crystal	case	method	remark	result
amorphous Si$_3$N$_4$ with 4.3 NH$_2$ and 4.3 NH per nm², with adsorbed HfCl$_4$	0.86 intact molecules per nm²	ωB97M-V//r2SCAN+rVV10	not checked against measurements; one small patch, and a learned potential made the glass; the surface is metastable, as it has a lower form	adsorption energy, negative when adsorption is favourable -2.29 eV
skutterudite LaOs$_4$P$_{12}$	r2SCAN lattice parameters and atomic positions	r2SCAN with spin–orbit coupling + Boltzmann transport with a constant mean free path	the same calculation in r2SCAN missed its lab check	weak-field ordinary Hall coefficient at 295 K 9.79 ×10⁻¹⁰ m³/C
amorphous SiO$_2$ bearing 4.1 OH groups per square nanometer	O atom (in a molecule with no bond to the surface; bonded to C; accepting 2 H bonds from O) of intact adsorbed MeCHO, areal coverage of 0.69 per square nanometer	r2SCAN ΔSCF on r2SCAN+rVV10 geometries	not checked against measurements; one small patch, and a learned potential made the glass; the surface is metastable, as it has a lower form; at best metastable, as a reacted form is lower; less sure, as electrons probably drifted into a level that the hole pulls down	core-level O 1s binding-energy shift (relative to O bonded to C in gaseous MeCHO) 0.58 eV; final-state (screening) part of the O 1s shift (relative to O bonded to C in gaseous MeCHO) -1.12 eV
amorphous SiOCN with 11% H (modelled as Si40O40N18C10H14)	one H2O molecule, at one cell's lowest site, centred 1.89 Å from the nearest atom of the undisturbed glass, closest contact O to H 1.82 Å	r2SCAN+rVV10	not checked against measurements; the glass is a bond-switching model; for the intact gas, which may also react with the glass	energy of solution from the gas phase (negative if energetically favourable) -0.64 eV; zero-point vibrational energy (ZPVE) correction to the solution energy 0.08 eV